Simulation summary

[PBEsol on r²SCAN geometries] TaC(001)/monoclinic HfO2(001)/TaC(001), model's only Ta atom bonded to five C and one Hf in the electrode in a stack (remark: atoms' shifts narrowly missed their lab check; one small model of the interface): initial-state ΔE_B(Ta 4f) relative to the mean E_B inside the electrode = -0.35 eV